Crystal; Symmetry; Case; Theory; Substitution energy [eV]
MgAgBi; P4/nmm; Ge substituting for Bi, 1 in 8; DFT-PBEsol; 0.18
tetragonal SrTaNO₂; I4cm, #108; substitutional lanthanum impurity at the strontium site, site fraction 1/8; DFT-r2SCAN; -0.35